- SrAu$_2$InSn [Imm2]: DFT-r2SCAN density 9.491 g/cm³, mean distance to the nearest neighbour 2.858 Å, lattice constant a 4.419 Å, lattice constant b 4.533 Å, lattice constant c 12.49 Å, mean distance from the In site to its 5 nearest neighbours 2.821 Å
- AlGaN$_2$ [R$\bar{3}$m]: DFT-PBEsol density 5.841 g/cm³, mean distance to the nearest neighbour 2.056 Å, lattice constant a 2.927 Å, lattice constant c 14.34 Å, mean distance from the Al site to its 6 nearest neighbours 2.042 Å
- HgTe [P42/mnm]: DFT-PBEsol density 7.440 g/cm³, mean distance to the nearest neighbour 2.793 Å, lattice constant a 7.978 Å, lattice constant c 4.603 Å, mean distance from Hg to its 4 nearest neighbours 2.832 Å [experiment: HgTe (F-43m): density = 8.079 g/cm³ (single crystal, 290 K)]
- Nb$_4$CN$_3$ [Cmm2]: DFT-r2SCAN density 8.031 g/cm³, mean distance to the nearest neighbour 2.230 Å, lattice constant a 5.729 Å, lattice constant b 5.957 Å, lattice constant c 5.158 Å, mean distance from the Nb site to its 6 nearest neighbours 2.238 Å
- MoTa$_2$VC$_3$ [R3m]: DFT-r2SCAN density 11.32 g/cm³, mean distance to the nearest neighbour 2.132 Å, lattice constant a 3.064 Å, lattice constant c 29.48 Å, mean distance from the Mo site to its 3 nearest neighbours 2.086 Å
- CuGeP$_2$ [I$\bar{4}$2d]: DFT-r2SCAN density 4.427 g/cm³, mean distance to the nearest neighbour 2.272 Å, lattice constant a 5.324 Å, lattice constant c 10.49 Å, mean distance from the Cu site to its 4 nearest neighbours 2.249 Å
- Zr$_5$Co$_4$Cu [P4/mmm]: DFT-r2SCAN density 7.800 g/cm³, mean distance to the nearest neighbour 2.743 Å, lattice constant a 3.194 Å, lattice constant c 15.76 Å, mean distance from the Zr site to its first shell of neighbours 2.839 Å
- RbRaF$_6$ [Pm$\bar{3}$], uniaxial strain ε = +2% along [001]: DFT-r2SCAN density 5.016 g/cm³, mean distance to the nearest neighbour 2.261 Å, shortest distance from Ra to its first shell of neighbours 2.781 Å, longest distance from Ra to its first shell of neighbours 2.824 Å, mean transverse strain -0.728 %